ωB97M-V//ωB97X-D3(BJ) predicts that the gas-phase dissociative ionization e⁻ + SiHFI2 → SiFI2 + H⁺ + 2 e⁻ (remark: not checked against measurements) has a thermodynamic threshold (T = 0 K) of 17.19 eV.

RPBE ΔSCF on r²SCAN+rVV10 geometries gives a surface Si atom (bonded to 4 Ni and Si, and to Al of the adsorbate; 0.1 Å above the adsorbate-free surface's top heavy atom) beside reacted AlH3(NMe3) (split into C3H11AlN (on Ni and Si) and H (on Si)) on clean NiSi(010) (Pnma setting, b the shortest axis) (coverage 0.89 per nm²) (remark: its lab check passed, but had no case like this; the thin slab distorts; the surface is metastable, as it has a lower form; other products may be lower) a Si 2p3/2 BE (vs. E<sub>F</sub>, one-point calibration to experiment) of 98.99 eV and a Si 2p3/2 binding energy shift relative to the substrate peak of -0.69 eV.

r2SCAN predicts that an ordered alloy with P on 1 of 4 As sites in GaAs (F-43m) (neutral Ga4As3P cell of symmetry P-43m, in tension along [111], other stresses relaxed) has a d(Ga–P) of the most stretched bond at tensile strain ε = 12.5% of 2.666 Å, a d(Ga–P) of the most stretched bond at tensile strain ε = 15% of 2.761 Å and a d(Ga–P) of the most stretched bond at tensile strain ε = 17.5% of 2.895 Å.

ωB97M-V/SMD//B3LYP-D4 predicts that the transition state in the aqueous cleavage of the Ti-O bond of Ti(OH)3-OTi(OH)3 (a cluster model of TiO2) by acid hydrolysis with H3O⁺ (3 further explicit waters, etchant at 1 mol/L, hydrolysis; at this point: Ti-O breaks) has a Wiberg index of the scissile Ti–O bond to the leaving group of 0.05, a q<sub>IAO</sub>(central Ti) of 1.54 e and an IAO charge on the leaving O of -0.77 e.

r2SCAN gives Cl<sub>i</sub> in VSi<sub>2</sub> (P6<sub>2</sub>22) a relaxation volume V<sub>rel</sub> calculated with a supercell of 243 lattice sites of 26.8 Å^3, a d<sub>min</sub>(defect–V) of 2.12 Å and a Bader charge of the Cl defect atom of -1.29 e.

one-shot HSE06 on r²SCAN+rVV10 orbitals and geometries gives a freestanding (111)-oriented monoclinic HfO<sub>2</sub> (P21/c) thin film with a thickness of 5 cation layers (with 4 × (O replaced by NH) on each face per 49 Å² cell) (remark: not checked against measurements) a surface energy σ (mean of both faces, relative to the crystal and free NH3 and H2O at 0 K) of 2.7 J m-2, an energy above the monoclinic bulk (space group P21/c), with NH<sub>3</sub> and H<sub>2</sub>O referenced to the free molecules at 0 K of 814.0 meV per cation and a reaction energy ΔE per replacement of O with NH on the pristine film, consuming NH<sub>3</sub> and releasing H<sub>2</sub>O (negative if favourable) of 1.011 eV.

B2GP-PLYP-D3(BJ)//ωB97X-D3(BJ) predicts that the gas-phase dissociation WI2 → WI + I (remark: not checked against measurements) has a dissociation energy at 0 K of 3.35 eV.

r²SCAN + T-matrix and Boltzmann transport predicts that Ti<sub>B</sub> in zinc-blende BAs (neutral, 1 unpaired electron, Ti relaxed off the site, like an interstitial beside a vacancy, 1e20 defects/cm³) (remark: this method missed its lab check; leaves out scattering by the defect's spin or reorientation; rough, as its electronic state depends on the k-points) has a lattice thermal conductivity reduction at 300 K of 94 % and a Δ(1/κ) at 300 K of 12 m K/kW.